* a-Si3N4 with an areal density of 4.3 per nm² for NH2 and 4.3 per nm² for NH, reaction N-[C3H7Cl2Si]* + HfCl4 → N-HfCl3* + [C3H7Cl2Si]Cl at a full inhibitor layer of trichloro(propyl)silane (bound by Si(nPr)Cl3 + H* → SiC3H7Cl2* + HCl; 2.6 per nm²), less one molecule per cell,, A = 1.16 nm², P = 10 Pa: transition-state theory on rev-vdW-DF2//r2SCAN+rVV10 (remark: not checked against measurements; an unconfirmed saddle; its edge-sharing tetrahedra may be unusually reactive; one patch of a glass that a learned potential made; the slab has a lower form; with estimated vibrations) Arrhenius Ea of the reaction from the adsorbed state at 250 °C 1.59 eV, base-10 logarithm of the unimolecular rate constant from the adsorbed state in s⁻¹ at 250 °C -2.2, decadic logarithm of the reverse reaction rate constant, k in s⁻¹, at 250 °C 1.1, log10 of the reaction probability per impingement at T = 250 °C -16.8
* bare Ru(0001), reaction HfCp(NMe2)3 → C11H22HfN3* + H* (by C-H scission; HfCp(NMe2)3 = (cyclopentadienyl)tris(dimethylamido)hafnium) at a full inhibitor layer of ethanol (bound by EtOH → C2H5O* + ½ H2; 5.7 per nm²), 1.57 nm² cell, gas at 10 Pa: transition-state theory on optB88-vdW//r2SCAN+rVV10 (remark: not checked against measurements; an unconfirmed saddle; the inhibitors move aside, over an unknown barrier; with estimated vibrations) Arrhenius Ea of the reaction from the adsorbed state at 250 °C 1.56 eV, base-10 logarithm of the unimolecular rate constant from the adsorbed state in s⁻¹ at 250 °C -6.7, log10 of the reaction probability per impingement at T = 250 °C -19.0